Calculated properties

HSE06 gives SnZrSe₄ [Pmn2₁] a computed minimum vertical gap between the valence and conduction bands of 0.59 eV and a computed E_g^SOC of 0.00 eV.

HSE06 predicts that GdNa₂F₆ [P321] has a computed minimum vertical gap between the valence and conduction bands of 0.50 eV.

HSE06 gives Tl₂GeBrCl₃ [I4mm] a computed minimum vertical gap between the valence and conduction bands of 1.94 eV, a computed E_g^SOC of 1.87 eV and a computed minimum direct band gap with spin-orbit coupling of 1.87 eV.

r²SCAN+U gives VCeCa₂O₆ [P2₁/c] a computed minimum vertical gap between the valence and conduction bands of 1.29 eV.

HSE06 gives N₂O (dinitrogen oxide) [Pnma] a computed minimum vertical gap between the valence and conduction bands of 7.65 eV and a computed E_g^SOC of 7.53 eV.

HSE06 predicts that La₃Mn₄CmO₁₂ [Pm] has a computed minimum vertical gap between the valence and conduction bands of 0.79 eV.

HSE06 gives Al₂SiO₄F₂ [Pnma] a computed minimum vertical gap between the valence and conduction bands of 8.08 eV and a computed E_g^SOC of 8.08 eV.

HSE06 gives MgSiTeO₆ [P3̄1c] a computed minimum vertical gap between the valence and conduction bands of 5.36 eV, a computed E_g^SOC of 5.22 eV and a computed minimum direct band gap with spin-orbit coupling of 5.36 eV.

r²SCAN+rVV10 predicts that OsHBrCl₆ [P1] has a computed minimum vertical gap between the valence and conduction bands of 0.37 eV and a computed E_g^SOC of 0.29 eV.

HSE06 predicts that MgSrAsH [P4/nmm] has a computed minimum vertical gap between the valence and conduction bands of 2.08 eV and a computed E_g^SOC of 1.85 eV.

HSE06 gives FeRb₂Te₃O₁₂ [R3̄m] a computed minimum vertical gap between the valence and conduction bands of 1.39 eV and a computed E_g^SOC of 1.36 eV.

HSE06 predicts that PaLaRa₂O₆ [Fm3̄m] has a computed minimum vertical gap between the valence and conduction bands of 4.89 eV, a computed E_g^SOC of 4.50 eV and a computed minimum direct band gap with spin-orbit coupling of 4.50 eV.